Q: What does r2SCAN+rVV10 give for PuHIBr (space group R3m, rhombohedral)?
A: The occupied I 5p band centre relative to the VBM is -2.64 eV, the Br 4p orbital occupancy per atom is 5.2 and the occupied Br 4p band centre relative to the VBM is -3.60 eV.

Q: What does r2SCAN + spin-orbit coupling give for CrFe2Pt (space group I4/mmm, tetragonal)?
A: The local orbital moment on Fe for spin quantisation along the c axis is 0.060 μ_B, the orbital moment μL of Cr for spins parallel to the a axis is -0.001 μ_B and the orbital moment μL of Fe for spins parallel to the a axis is 0.063 μ_B.